First-principles data

Crystal; Space group; Method; Remark; Highest zone-center phonon [cm-1]
trigonal Hg2 Mg1 Te3; P3m1; PET-OMAD-S (machine-learned potential); without LO-TO splitting; 258
GaAlN2; P4/mmm; GGA-PBEsol; without LO-TO splitting; 642